First-principles data

TASK run on C_N centre near the interface of Al2O3-capped GaN(0001), depth 1.5 Å in the GaN, Ga-polar (0001) face against Al2O3, interface 1 (remark: one site in one model; one charge is only metastable; includes a wider rearrangement of the stack; its depth differs with its charge; the same calculation in HSE06 missed its lab check) finished: Et − Ev (+5/+4), GaN = -1.01 eV, Et − Ev (+4/+3), GaN = -0.41 eV, Et − Ev (+3/0), GaN = -0.05 eV
TASK run on V_N near the interfaces of Si3N4 on polar-terminated GaN, 1.2 Å into amorphous Si3N4 from interface 1 (Ga face, (0001), of GaN) (remark: one site in one model; one charge is only metastable; the glass itself may hold the carrier; the same calculation in HSE06 missed its lab check) finished: Et − Ev (+3/+1), GaN = 0.30 eV, Et − Ev (+2/+1), GaN = -0.02 eV